Calculated properties

[B3LYP-D4/C-PCM with 12 explicit outer waters] [Sn(C6H5O2)(H2O)2]⁺ in aqueous solution, seesaw, singlet, ligand bound by 1 phenolic O and 1 phenolic OH, protonated at coordinated phenolic O; ligand, in any protonation state: catecholate: mean interatomic distance from Sn to the ligand's phenolic O = 2.150 Å, mean bond length from Sn to the ligand's phenolic OH = 2.470 Å, average Sn–OH₂ bond length = 2.364 Å, total number of HBs donated to the outer solvating waters = 5, no. of H-bonds accepted from outer H₂O = 3